Computed values

1. bare, unpassivated (001) surface of the monoclinic polymorph of HfO₂, surface Hf atom (bonded to 5 O, and to F of the adsorbate; 0.9 Å below the adsorbate-free surface's top heavy atom) beside intact adsorbed NF3, at a coverage of 0.95/nm²: r²SCAN+rVV10 (remark: the surface is metastable, as it has a lower form; at best metastable, as a reacted form is lower) shortest bond length Hf-O 1.96 Å, longest bond length Hf-O 2.26 Å, bond length Hf-F (to the adsorbate) 2.41 Å